Simulation summary

crystal & space group & theory & remark & alloy formation enthalpy from the R-3c parent compounds Al₂O₃ and Ti₂O₃ [meV per atom] \\
\hline
Ti₃AlO₆ & R3, rhombohedral & BLYP & doubtful: it includes the strain energy of another functional's geometry & 67.09 \\